Computed values

Li2BaSnTe4 in I-42m; DFT (r2SCAN); volume: 34.1 Å³ per atom
Ir2MoTi3 in Cmmm; DFT (r2SCAN); computed band gap: 0.00 eV
Co4Ta4Si7 in I4/mmm; DFT (r2SCAN); elongation of the equilibrium shape: 1; flatness of the equilibrium shape: 1; share of the equilibrium shape on its main form of face: 28.5 %; mean surface energy of the equilibrium shape: 2.38 J/m²; formation energy of a 5 nm particle: -0.348 eV per atom; sphericity of the equilibrium shape: 0.97
Ni2Te3O8 in C2/c, (111) facet; r²SCAN+U; adsorption energy of H on an anion: 0.48 eV
Ge3As2Te6 in R-3m; HSE06+D3; net magnetic moment: 0.00 μB per atom
Ta2CN in P4/mmm; DFT (r2SCAN); formation energy: -0.84 eV per atom
MgAg6F12 in R-3; r²SCAN+rVV10; net magnetic moment: 0.21 μB per atom
ZrAlLiO4 in Imma; DFT (r2SCAN); formation energy: -3.14 eV per atom